First-principles data

Crystal, Space group, Case, lab value, Theory, Remark, Result
MgZn3S2Te2, C2, "+1.6% uniaxial strain along [100], other dimensions held", -, DFT-HSE06, -, calculated min. direct gap 2.554 eV; E_strained − E_unstrained 1.700 meV per atom; stress along the uniaxial loading direction (positive for tension) 1.349 GPa
Ga4P3Bi, #215, -, -, DFT-PBEsol, without LO-TO splitting, top zone-centre optical mode 324 cm^-1
Mg6GeO8, #225, -, -, rigid-ion Morse (force field), -, "polycrystalline longitudinal sound velocity 8.327 km s⁻¹; speed of sound (shear waves, polycrystal) 4.774 km s⁻¹; Debye temperature derived from elastic moduli 729.2 K"
Ca2CoPtN, P4/mmm, -, -, PET-OMat-S (machine-learned potential), -, Voigt–Reuss–Hill shear modulus 44.04 GPa; E_Hill 113.3 GPa; second-order elastic constant C11 137.7 GPa; second-order elastic constant C12 32.26 GPa; second-order elastic constant C13 50.14 GPa; second-order elastic constant C33 326.9 GPa
NaIn2BiI6, #146, -, -, PET-MAD-S 1.6 (machine-learned potential), -, "second-order elastic constant C44 4.65 GPa; ν (Hill average) 0.394; polycrystalline longitudinal sound velocity 1.884 km s⁻¹; speed of sound (shear waves, polycrystal) 0.787 km s⁻¹; Debye temperature derived from elastic moduli 75.39 K"
MgY2SiO6, #87, -, -, DFT-r2SCAN, -, V/N 10.2 Å³ per atom
Si, #11, pressure: 8 GPa, "Si (phase not stated) at ambient pressure: band gap 1.1 eV (indirect, bulk)", TASK, -, calculated band gap 0.55 eV
white tin (Sn), -, uniaxially strained by -2.4% along [100], -, DFT-r2SCAN, doubtful, E_strained − E_unstrained 1.224 meV per atom
AgMnInS3, #1, -, -, PET-OMat-S (machine-learned potential), -, formation energy from the elements -0.48 eV/atom
Ru3Rh2Pt, #156, -, -, DFT-PBEsol, -, "second-order elastic constant C33 595.5 GPa; second-order elastic constant C44 151.6 GPa; polarization-averaged intraband plasma energy 7.434 eV; basal-plane Drude plasma energy ħω_p 8.179 eV; c-axis Drude plasma frequency 5.656 eV; product of resistivity and electron mean free path, averaged over directions 4.903 10⁻¹⁶ Ω m²"
CsMnSe2, I-4m2, -, -, DFT-r2SCAN, -, magnetic moment per atom 1.00 μ_B/atom
Ag, -, uniaxially strained by -1% along [110], unstrained Ag (Fm-3m): density 10.5 g/cm³ (pure), DFT-r2SCAN, -, ρ_calc 10.39 g/cc; nearest-neighbor distance averaged over all atoms 2.873 Å; minimum distance from Ag to its nearest neighbors 2.873 Å; maximum first-shell Ag–neighbour separation r_max 2.907 Å; mean transverse normal strain 0.375 %
BaWSe4, #141, -, -, DFT-r2SCAN, -, min. optical phonon freq. at Γ (imag. as negative) -25.71 cm^-1
Cu3ZnAl2, #123, -, -, HISS, without LO-TO splitting, top zone-centre optical mode 318 cm^-1
Ti2MoNi, #225, keeping the Ti2MoAl lattice, -, DFT-r2SCAN, -, nearest-neighbor distance averaged over all atoms 2.743 Å; mean Ni-site bond distance (CN = 8) 2.743 Å
GeSi3, P-6m2, "-3% biaxial strain in the (0001) plane, other dimensions held", -, PET-MAD-S 1.6 (machine-learned potential), -, "E_strained − E_unstrained 26.86 meV per atom; average in-plane normal stress (+ tensile, − compressive) -7.399 GPa"
MgFeO2, P4/mmm, -, -, SOGGA, -, magnetic moment per atom 1.00 μ_B/atom
MgGaAlS3Te, #1, -, -, PBEsol+D3, -, formation energy from the elements -0.99 eV/atom
CaZr2Ir2, I4/mmm, -, -, PET-OMAD-S (machine-learned potential), -, formation energy from the elements -0.66 eV/atom
BaY, #194, -, -, DFT-r2SCAN, -, ρ_calc 4.385 g/cc; nearest-neighbor distance averaged over all atoms 3.863 Å; unit-cell parameter a 3.863 Å; length of lattice vector c 13.26 Å; mean Y-site bond distance (CN = 12) 3.929 Å
GaAl3P2Sb2, #8, -, -, DFT-PBEsol, -, min. optical phonon freq. at Γ (imag. as negative) 51.02 cm^-1
Be2STe, #122, -, -, DFT-r2SCAN, -, V/N 18.2 Å³ per atom
CdV2O6, #12, -, -, DFT-PBEsol, -, min. optical phonon freq. at Γ (imag. as negative) 98.95 cm^-1; average ε∞ 4.660; orientationally averaged refractive index in the long-wavelength limit 2.159
V5MoSi2, #115, -, -, DFT-r2SCAN, -, unit-cell parameter a 4.701 Å; length of lattice vector c 4.733 Å; ρ_calc 6.457 g/cc; nearest-neighbor distance averaged over all atoms 2.412 Å
alpha-quartz SiO2, -, -, "density 2.651 g/cm³ (low quartz (trigonal)), a = 4.913, c = 5.404 Å (quartz (low, below 573 C))", DFT-PBEsol, -, ρ_calc 2.578 g/cc; nearest-neighbor distance averaged over all atoms 1.621 Å; unit-cell parameter a 4.958 Å; length of lattice vector c 5.453 Å; d_min(Si–any atom) 1.621 Å
Cu2NiSiS4, #121, -, -, DFT-PBEsol, not the ground state, "speed of sound (shear waves, polycrystal) 2.659 km s⁻¹; Debye temperature derived from elastic moduli 349.0 K"
In2Ga2PSbAs2, #6, -, -, DFT-r2SCAN, -, min. optical phonon freq. at Γ (imag. as negative) 54.11 cm^-1
YAu2Ga2, #139, -, -, DFT-r2SCAN, -, ρ0 × λ (∥ c) 16.29 10⁻¹⁶ Ω m²
WRuNi2, #119, -, -, HSE12s, -, calculated band gap 0.00 eV
SbAsO4, #109, keeping the RuAsO4 lattice, -, PBEsol+SOC, -, calculated min. direct gap 1.682 eV
NaLi3O2, #115, -, -, DFT-HSE06, -, effective mass of electrons 0.56 m_0
Ni2B, #140, -1% isotropic strain within the (001) plane, -, rev-vdW-DF2, -, "near-Fermi-level density of states (DOS, window half-width ≈ 0.2 eV) 0.580 states/eV per atom"